With HSE03, we obtain for the (10-10) surface of wurtzite AlAs in P63mc (7.0 Å film) a calculated E_gap of 2.1 eV. When bulk AlAs (cubic, F-43m) is measured, the band gap is 2.16 eV (indirect).
Calculations on NbSiC2 (10-10) in P63mc, hexagonal (d_slab = 11.0 Å) with DFT (LDA) yield an average nearest-neighbor distance of 1.904 angstrom, a distance between the top and bottom atomic planes of the slab of 10.57 angstrom and a separation of the closest pair of atoms of 1.790 angstrom.
With RPBE+D3, we obtain for Ag2BrI in R3m a calculated E_gap of 1.3 eV.
With r2SCAN+D3(BJ)-ATM, we obtain for ordered Hf0.25Zr0.25Ti0.5O2 in P-4m2, tetragonal (remark: doubtful: it includes the strain energy of another functional's geometry) an energy relative to the composition-weighted average of HfZr3O8 and HfTi3O8 in their P-4m2 forms of 30.90 meV/atom.
Calculations on a freestanding sheet of ZrNCl with DFT (PBEsol) yield an E_vac − E_CBM of 4.7 eV.
With revPBE, we obtain for InGaO3 in R3c, rhombohedral a harmonic mean of the directional hole effective masses of 1.568 m₀.
With HSE06@PBE, we obtain for CdSrF4 (11-20) in R-3m, rhombohedral (d_slab = 7.9 Å) a calculated E_gap of 6.1 eV.
With MACE-MPA-0 (machine-learned potential), we obtain for Mn2PtPdCo2Fe2 in R3m, rhombohedral a bulk modulus B of 137 GPa.
Calculations on AlCo (10-10) in P63/mmc, hexagonal (d_slab = 4.6 Å) with DFT (PBE) (remark: doubtful: the cells may differ in a second way, such as a distortion that only some of them made, so their differences needn't come from the stated change) yield an electronic DOS in a window of about ±0.4 eV centered on the Fermi energy of 0.936 states/eV per atom, a spin polarization ratio near the Fermi energy of -22.23 % and a highest spin magnetic moment among all atomic sites of 0.580 μB.
With DFT (PBEsol), we obtain for VScSi4 in F222, orthorhombic a bulk modulus B of 140 GPa.
With DFT (PBE), we obtain for a neutral Ce vacancy in NiCeAs in P63/mmc, hexagonal (24-atom supercell, elemental reference states) (remark: doubtful: it includes the strain energy of another functional's geometry) a ΔEf of 3.2 eV.
Calculations on a freestanding sheet of CrVP2Se8 in C2, monoclinic (2 layers thick) with r2SCAN+rVV10 yield an E_vac − E_VBM of 5.3 eV.
Calculations on ordered Si0.625Ge0.375 in P-43m, cubic with PBE0 (remark: doubtful: it includes the strain energy of another functional's geometry) yield a mixing energy relative to Ge and Si in the Fd-3m structure of 15.52 meV/atom.
With DFT (PBEsol), we obtain for the (100) surface of tetragonal WO3 in P4/ncc (7.9 Å film) an E_vac − E_VBM of 8.6 eV.
Calculations on a freestanding sheet of ordered AlSe0.5S0.5 in P63mc, hexagonal (1-layer) with r2SCAN+rVV10 yield an E_vac − E_VBM of 6.3 eV.
Calculations on ordered HfGe0.5Si0.5O4 in I-4, tetragonal with r2SCAN+D3(BJ) yield a harmonic mean of the directional hole effective masses of 1.479 m₀.